rev-vdW-DF2 gives the reaction Ru(CH3NC(CH3)NCH2)(Me-amd)* → Ru(Me-amd)* + CH3NC(CH3)NCH2* on Ru(10-15) (Me-amd: N,N'-dimethylacetamidinate) a Ru-N distance in the transition state (breaking bond) of 2.71 Å, a magnitude of the transition state's imaginary frequency (rigid slab) of 72 cm-1, a net Bader charge on the adsorbate in the transition state of -0.86 e and a zero-point correction to the forward barrier of -0.05 eV. r²SCAN gives a Ge dangling bond (backed by three Ge) with N in place of the Ge near the interface of GeO2 on Ge(001) (1.4 Å into the Ge from interface 2) (remark: one site in one model; the same calculation in HSE06 missed its lab check) a transition level above valence band of Ge (0/-2) of 0.12 eV. HSE predicts that the (Va$_{\mathrm{N}}$ + S$_{\mathrm{N}}$) complex in gallium mononitride (net spin 0 μB at charge +2 and 1 μB at charge +1) (remark: the pair isn't bound at some charges; such barriers missed their lab check, and real ones can be far lower) has a Marcus capture barrier (electron capture at charge +2) of 0.00 eV, a classical capture barrier from the configuration-coordinate curves (hole capture at charge +1) of 1.03 eV and a Marcus capture barrier (hole capture at charge +1) of 0.92 eV. r2SCAN ΔSCF on r2SCAN+rVV10 geometries gives an N atom (in C2H6N; bonded to 2 C, and to Al of the surface) of reacted ZrCp(NMe2)3 (split into C9H17N2Zr (on Al and N) and C2H6N (on Al)) on clean (10$\bar{1}$0)-oriented AlN surface (coverage 0.59 per nm²) (remark: its lab check passed, but had no case like this; other products may be lower) a core-level N 1s binding energy (from the vacuum level of the adsorbate-free surface, calibrated to one measured line) of 402.34 eV, a core-level N 1s binding-energy shift (relative to the substrate's own line) of 1.23 eV, an initial-state part of the N 1s shift (relative to the substrate's own line) of 0.51 eV and a final-state (screening) part of the N 1s shift (relative to the substrate's own line) of 0.72 eV.